{"formula": "α-cristobalite SiO2(101) terminated by 4.9 non-geminal single silanol groups per nm²", "case": "reaction O-Ni(iPr-amd)* + H2 → O-NiH* + HiPr-amd (co-reactant's ligand exchange; following O-H* + Ni(iPr-amd)2 → O-Ni(iPr-amd)* + HiPr-amd; the grafted Ni is bonded to one O and one OH of the surface; iPr-amd = N,N'-diisopropylacetamidinato), 1.63 nm² slab cell", "xc": "r²SCAN+rVV10", "remark": "not checked against measurements; the reference surface isn't in its lowest form; the reference surface relaxed to a lower form; the surface has already gained unpaired spins", "energy of adsorption before reaction, with negative values for bound states [eV]": -0.25}